First-principles data

Formula  Space group  Case  Functional  Remark  Result
WCu3  Fm-3m  -2.4% biaxial strain in the (001) plane  r²SCAN  -  calculated band gap 0.00 eV
monoclinic Ru4Rh2NiAl7  C2/m, no. 12  -  HISS  -  density of states within about 0.4 eV of the Fermi level 0.184 states/eV per atom
monoclinic Pb2MgSnSe2S2  Pm, no. 6  -  PBEsol  -  volume 24.5 Å³/atom
rhombohedral Sb8Se9  R-3m, no. 166  +2% isotropic strain within the (0001) plane  rev-vdW-DF2  -  volume 28.0 Å³/atom
monoclinic Ti3NbAl8  Cm, no. 8  +1% [010] uniaxial strain  r²SCAN  -  lattice constant a 7.797 Å; lattice constant b 8.049 Å; lattice constant c 6.367 Å; density 3.950 g/cm³; mean distance to the nearest neighbour 2.713 Å; shortest distance from Ti to its first shell of neighbours 2.702 Å
HgMn6S7  I-4m2  -  r²SCAN  -  density 3.903 g/cm³; mean distance to the nearest neighbour 2.449 Å; lattice constant a 4.023 Å; lattice constant c 39.67 Å; mean distance from the S site to its 4 nearest neighbours 2.461 Å
Pt3Co2  Cmmm  -  PBEsol  without LO-TO splitting  highest zone-center phonon 298 cm-1
tetragonal BeNa2GeS4  I-4, no. 82  -  PBEsol  -  formation energy -0.90 eV/atom